Computed values

LaGeS3 (P2_1/c, No. 14) was studied in DFT-r2SCAN, where its shear modulus equals 22.9 GPa, its Young's modulus equals 59.2 GPa, its Poisson ratio equals 0.29, its density equals 4.24 g/cm³, its hydrostatic bulk modulus equals 46.9 GPa and its universal anisotropy index equals 0.40.

Within r2SCAN+U, CuFeF6 (copper iron fluoride) (R-3, No. 148) is found to have a volume of 12 Å³/atom.

Within r2SCAN+rVV10, C8H6F3NO (P-1, No. 2) is found to have an electrons per atom (filled shells, N 2p) of 4.1, a band centre from the valence band top (filled shells, N 2p) of -4.75 eV, an electrons per atom (filled shells, F 2p) of 5.2 and a band centre from the valence band top (filled shells, F 2p) of -5.40 eV.

Within DFT-r2SCAN, Rb3NpO4(OH)2·3H2O (C2/c, No. 15) is found to have a volume of 12 Å³/atom.

the La-Zn-Ga-Al compound La2Zn3Ga4Al (P-4m2, No. 115) was studied in DFT-r2SCAN, where its states at the Fermi level equals 0.26 per eV per atom.

Within DFT-r2SCAN, Ca4Pu3ZrN8 (calcium plutonium zirconium nitride) (R-3m, No. 166) is found to have a site moments (Pu) of 3.67 μB and a site moments (Zr) of 0.05 μB.

Ca2Pd3As5 (calcium palladium arsenide) (Ibam, No. 72) was studied in DFT-r2SCAN, where its field gradient Vzz (Ca) equals 1.73 ×10²¹ V/m², its field gradient's asymmetry (Ca) equals 0.87, its quadrupole coupling size (Ca) equals 1.70 MHz and its highest NQR line (Ca) equals 0.335 MHz.

Within r2SCAN+rVV10 shifted to the HSE06 gap, KNb2Cl11 (potassium niobium chloride) (P-1, No. 2) is found to have a refractive index at long wavelengths of 2.05, an electronic permittivity of 4.20, a refractive index at 589 nm of 2.17, a birefringence at long wavelengths of 0.086, a birefringence at 589 nm of 0.117 and a Abbe number of 11.

Within DFT-r2SCAN, the Nb-Mn-Ga compound Nb2Mn3Ga (C2, No. 5) (remark: metallic, and in good metals electrons carry most of the heat) is found to have a bulk over shear modulus of 1.27, a longitudinal sound speed of 5.66 km/s, a transverse sound speed of 3.51 km/s, a mean sound speed of 3.87 km/s, a Debye temperature of 468 K and a minimum lattice thermal conductivity of 1.2 W/(m K).

Within DFT-r2SCAN, V6Mo5Ge (vanadium molybdenum germanide) (Immm, No. 71) is found to have a shear modulus of 82.6 GPa, a Young's modulus of 221 GPa, a Poisson ratio of 0.34, a density of 8.35 g/cm³, a hydrostatic bulk modulus of 226 GPa and a universal anisotropy index of 0.20.

CaNiGa3Ge (calcium nickel gallium germanide) (I4mm, No. 107) was studied in DFT-r2SCAN, where its states at the Fermi level equals 0.30 per eV per atom.

ordered TiGa1.5Al0.5 (Cmmm, No. 65) was studied in DFT-r2SCAN, where its resistivity times mean free path along worst axis equals 24.7 ×10⁻¹⁶ Ω m².

Within DFT-r2SCAN, MoTeO6 (R-3) is found to have a volume of 12 Å³/atom.

the Ba-Ir-Zn compound Ba3Ir2Zn7 (I4/mmm, No. 139) was studied in DFT-r2SCAN, where its elastic constant (C11) equals 139 GPa, its elastic constant (C12) equals 16.6 GPa, its elastic constant (C13) equals 15.7 GPa, its elastic constant (C33) equals 79.2 GPa, its elastic constant (C44) equals 5.1 GPa and its elastic constant (C66) equals 13.2 GPa.

ordered Nb3In0.5Al0.5 (Pm-3, No. 200) was studied in DFT-r2SCAN, where its absorption of a small sphere in water (400 to 700 nm) equals 12 μm²/μm³ and its absorption of a small sphere in water (700 to 1350 nm) equals 4.6 μm²/μm³.

Within DFT-r2SCAN, the La-Ni-Al compound LaNi3Al2 (P6/mmm, No. 191) is found to have a states at the Fermi level of 0.54 per eV per atom.

Within DFT-r2SCAN, Sr3Ir4Si4 (strontium iridium silicide) (I-43m, No. 217) is found to have a colour CIELAB (L*) of 68, a colour CIELAB (a*) of -2, a colour CIELAB (b*) of 7 and a colour CIELAB (C*) of 8.

Within DFT-r2SCAN, RbAmO2 (rubidium americium oxide) (R-3m, No. 166) is found to have a net moment of 1.5 μB/atom.

Within DFT-r2SCAN, the Ni-Zn-Al compound Ni3Zn2Al2 (R-3m, No. 166) is found to have a mean Bader basin volume (Ni) of 16.3 Å³, a mean Bader basin volume (Zn) of 13.9 Å³ and a mean Bader basin volume (Al) of 6.4 Å³.

RhIr4Al5 (P4/mmm) was studied in DFT-r2SCAN, where its mean Bader charge (Rh) equals -2.02 e, its mean Bader charge (Ir) equals -2.32 e and its mean Bader charge (Al) equals 2.26 e.

Within r2SCAN+rVV10, RbV2PS10 (Pc, No. 7) is found to have a volume of 22 Å³/atom.

Within r2SCAN+rVV10, Re2NS2Cl11 (C2/c, No. 15) is found to have an electrons per atom (filled shells, Re 5d) of 5.0, a band centre from the valence band top (filled shells, Re 5d) of -3.26 eV, an electrons per atom (filled shells, N 2p) of 3.2, a band centre from the valence band top (filled shells, N 2p) of -5.35 eV, an electrons per atom (filled shells, S 3p) of 3.0 and a band centre from the valence band top (filled shells, S 3p) of -5.20 eV.

Within DFT-r2SCAN, the Sr-Ag-Au compound SrAg3Au2 (P6/mmm, No. 191) is found to have a volume of 21 Å³/atom.

Within DFT-r2SCAN, LiIn2GaF6 (lithium indium gallium fluoride) (Fm-3m, No. 225) is found to have a r2SCAN gap without the coupling of 3.22 eV.

Within DFT-r2SCAN, CaAg2RhF8 (calcium silver rhodium fluoride) (P2/m, No. 10) is found to have a states at the Fermi level of 0.28 per eV per atom.

EuPdAl4Si2 (europium palladium aluminum silicide) (P4/mmm, No. 123) was studied in DFT-r2SCAN, where its magnetisation equals 0.56 T and its spin polarisation at Fermi level equals 20 %.

Within DFT-r2SCAN, PbPdF4 (I4/mcm) is found to have an electron density of states mass of 2.2 m_e, an effective density of conduction states at 300 K of 8.2e+19 per cm³, a distance to the next conduction band of 0.00 eV, a hole mass of 4.5 m_e, a hole density of states mass of 3.7 m_e and an effective density of valence states at 300 K of 1.8e+20 per cm³.

Within r2SCAN+U, MgIn2VF6 (magnesium indium vanadium fluoride) (Fm-3m, No. 225) is found to have a gap slope with pressure of -12.8 meV/GPa, a calculated gap slope with log volume of 1.01 eV, a calculated least direct gap slope with log volume of 1.01 eV, a log moment slope with log volume of 0.01 and a hydrostatic bulk modulus of 79.0 GPa.

Within DFT-r2SCAN, ZnSiAsP (Cc, No. 9) is found to have a bulk modulus of 85 GPa.

C9H12CuN4O6 (P-1, No. 2) was studied in r2SCAN+rVV10, where its mean Bader charge (Cu) equals 1.19 e, its mean Bader charge (C) equals 0.87 e, its mean Bader charge (O) equals -1.24 e, its mean Bader charge (N) equals -1.32 e and its mean Bader charge (H) equals 0.31 e.

the Fe-Co-Pt compound Fe2Co3Pt2 (C2/m, No. 12) was studied in DFT-r2SCAN, where its electrons per atom (filled shells, Fe 3d) equals 6.6, its band centre from the Fermi level (filled shells, Fe 3d) equals -3.30 eV, its electrons per atom (filled shells, Co 3d) equals 7.7, its band centre from the Fermi level (filled shells, Co 3d) equals -2.71 eV, its electrons per atom (filled shells, Pt 5d) equals 9.1 and its band centre from the Fermi level (filled shells, Pt 5d) equals -3.90 eV.

Sr2Au4Zn3Bi (P-4m2) was studied in DFT-r2SCAN, where its calculated band gap equals 0.0 eV.